Simulation summary

perovskite-structured BaTiO3, (001) film clamped to the lattice of SrRuO3, space group P4mm, pseudocubic axes a ≤ b
functional: PBEsol on r²SCAN+rVV10 geometries
remark: this method missed its lab check
optical relative permittivity parallel to a: 6.29
bb component of the electronic dielectric tensor: 6.29
optical permittivity ε∞ along c: 5.35

baddeleyite (ZrO2), Ge(Zr), charge 0, atom: Zr with 7 O at 2.04 to 2.29 Å, 3.8 Å from the defect
functional: r²SCAN ΔSCF
remark: such values missed their lab check, which had only other elements
ΔEB(Zr 3d) relative to the perfect crystal: 0.22 eV
initial-state contribution to the Zr 3d core-level shift relative to the perfect crystal: 0.25 eV
final-state term of the Zr 3d CLS (referenced to the defect-free bulk): -0.03 eV

the gas-phase dissociation Al(dmae) → Al + dmae, dmae: 2-dimethylaminoethoxo
functional: ωB97M-V//ωB97X-D3(BJ)
remark: not checked against measurements
bond dissociation energy at 0 K: 5.32 eV

clean (110) surface of molybdenum, C atom (bonded to 2 H, C and Zn) of intact adsorbed ZnEt2, coverage 0.89 per nm²
functional: PBEsol ΔSCF on r²SCAN+rVV10 geometries
remark: not checked against measurements; at best metastable, as a reacted form is lower
core-level C 1s binding-energy shift (relative to C bonded to 2 H, C and Zn in gaseous ZnEt2, after adding the adsorbate-free surface's work function): -1.61 eV

α-quartz SiO2 [P3221], Mg on Si's site next to interstitial H, net spin 0 μB at charge +1 and 1 μB at charge 0, in a metastable form at charge +1
functional: DFT (r2SCAN)
remark: it has rearranged away from the named sites; this method missed its lab check
donor level (+/0) above Ev: 0.20 eV
donor level (+/0) below Ec: 6.41 eV

(110) face of bare tungsten, ordered monolayer of the carboxylic acid C11H5F17O2 (R-COOH → RCOO* + ½ H2, R = 1H,1H,2H,2H-perfluorodecyl), 2.36 molecules per nm², 1 per cell
functional: optB88-vdW on rev-vdW-DF2 geometries
remark: not checked against measurements
energy of reaction per attached molecule starting from the unfunctionalised substrate and the gas (negative if downhill): -3.31 eV

Al(001)/w-AlN(0001)/Al(001) capacitor in short circuit, 8 cation planes thick, fcc Al strained to fit the film, abrupt single-domain model, at the interface that the polarization points toward
functional: r²SCAN+rVV10
remark: not checked against measurements; an electrode reconstructed
area density of Al···Al contacts spanning the film–electrode interface: 12.0 per nm²
length of the closest film–electrode Al···Al contact: 2.70 Å
average aluminum–aluminum contact distance between the film and the electrode: 2.74 Å

monoclinic HfO2 [P21/c], interstitial Cu, charge +2, spin 1/2, about Ci symmetry, nucleus: Cu with 4 O at 1.90 to 1.91 Å and 2 Hf at 2.55 Å, part of the defect and with the most spin
functional: hybrid DFT (HSE06)
spin density integrated over the atom's Voronoi cell: 0.639 electrons
Np↑ − Np↓ in the atom's PAW sphere: -0.006 electrons
d-orbital spin population in the atom's PAW sphere: 0.660 electrons

amorphous Ta2O5 surface with an OH density of 4.7 nm⁻², reaction O-H* + MoCl5 → O-MoCl4* + HCl, 1.27 nm² cell, gas at 10 Pa
functional: transition-state theory on optB88-vdW//r²SCAN+rVV10
remark: r2SCAN+rVV10 missed its lab check on sticking probabilities; a higher saddle may lie on the way; includes a surface proton's move; one patch of a glass that a learned potential made; other bonds change too; the slab has a lower form; with estimated vibrations
log10 of the net turnover frequency in s⁻¹ at 150 °C, neglecting competing reactions: 4.2
log10 of the net turnover frequency in s⁻¹ at 250 °C, neglecting competing reactions: 4.1
log10 of the net turnover frequency in s⁻¹ at 350 °C, neglecting competing reactions: 4.1
log10 of the net turnover frequency in s⁻¹ at 450 °C, neglecting competing reactions: 4.1

SiI3OC(CH3)(CHC(CH3)(O))* → SiI2OC(CH3)(CHC(CH3)(O))* + I* on the Ru/Si-terminated (110) surface of CsCl-type RuSi
functional: harmonic transition-state theory on r²SCAN+rVV10//rev-vdW-DF2
remark: the same calculation in rev-vdW-DF2 missed its lab check on barriers; a lower, chelated state may have been missed; it probably has a faster way to split
log10(kf/s⁻¹) at 200 °C: 10.9
log10(kf/s⁻¹) at 300 °C: 11.1
log10(kf/s⁻¹) at 400 °C: 11.4

Ru(CH2CHCH2)2* + H* → Ru(CH2CHCH2)* + CH3CHCH2* on Ru(0001)
functional: optB88-vdW//rev-vdW-DF2
remark: the same calculation in rev-vdW-DF2 missed its lab check; the barrier may be far too high, as the path may not begin at the reactant's lowest pose
E_act vs. separately adsorbed reactants: 1.42 eV

isolated neutral Cd–Sb atom pair, lowest electronic state found, relative to the separate atoms
functional: scalar-relativistic Hartree-Fock
remark: not checked against measurements
pair potential V(r) at r = 1.4 Å: 52.25 eV
pair potential V(r) at r = 1.5 Å: 35.01 eV
pair potential V(r) at r = 1.6 Å: 23.79 eV
pair potential V(r) at r = 1.8 Å: 11.38 eV
pair potential V(r) at r = 2 Å: 5.680 eV
pair potential V(r) at r = 2.2 Å: 2.738 eV

Cu [Fm-3m, cubic], random substitution of copper by aluminum, 12.0 per 100 lattice sites
functional: DFT (PBEsol)
minimum Al–Al nearest-neighbor distance: 2.61 Å
minimum Al–Cu nearest-neighbor distance: 2.45 Å
minimum Cu–Cu nearest-neighbor distance: 2.47 Å

wurtzite AlN [P63mc, hexagonal], Si(Al)-Ge(Al) associate, in its lowest form at each charge
functional: DFT (r2SCAN)
remark: not checked against measurements
relaxation volume ΔV_rel of the 0 charge state: 5.2 Å^3
strain derivative of the formation energy in charge state 0 under tensile biaxial strain in the (001) plane: 45 meV/%
strain sensitivity of the defect formation energy under [100] uniaxial tensile stress, signed minimum over orientations (q = 0): 11 meV/%
highest slope of formation energy vs. tensile strain among defect orientations, uniaxial stress along [100], charge 0: 27 meV/%

gas-phase reaction GaMe2Cl + HF → GaMe2F + HCl
functional: ωB97M-V//PBE0-D3(BJ)
heat of reaction at 298 K (ΔH, negative if exothermic): 25.0 kJ mol⁻¹
ΔGr at 298 K and 1 bar: 23 kJ mol⁻¹
ΔGr at 500 K and 1 bar: 22 kJ mol⁻¹
ΔGr at 700 K and 1 bar: 21 kJ mol⁻¹

amorphous TiO2 surface with an OH density of 4.1 nm⁻², reaction HfCl4 → HfCl4* (between the inhibitors) at a full inhibitor layer of 3-hexyne (bound by hexyne + H* → C6H11*; 2.7 per nm²), 1.46 nm² cell
functional: optB88-vdW//r²SCAN+rVV10
remark: not checked against measurements; one patch of a glass that a learned potential made
energy of the adsorbed products relative to the separated reactants: -1.91 eV